rev-vdW-DF2 predicts that HCOO on Ru(0001) with 5.9 preadsorbed CO per nm² (1.02 nm² cell) has a d(O_ads–Ru_surf), shortest of 2.10 Å, an O–C bond distance in the adsorbate of 1.27 Å and a C–H bond distance in the adsorbate of 1.10 Å.